At the HSE06 level, trigonal Al₃In₃SbP₂As₃ [P31m] (remark: doubtful: it includes the strain energy of another functional's geometry) shows an energy of mixing from InAlPAs and InAlSbAs in the P3m1 structure of -8.103 meV/atom.